LAK ΔSCF on r2SCAN geometries gives a W atom (bonded to 2 O at 2.10 to 2.18 Å and 8 W at 2.66 to 3.21 Å; bonded to the added O; in the electrode's outer plane) at interstitial O (1.2 Å outside the electrode's outer plane) in a stack of a-SiO$_2$ between two W(110) contacts (1.8 extra O/nm²) (remark: atoms' shifts narrowly missed their lab check; one small model of the interface; the stack has a lower, rebuilt form) a W 4f binding energy shift with respect to the same atom without the defect of 0.40 eV.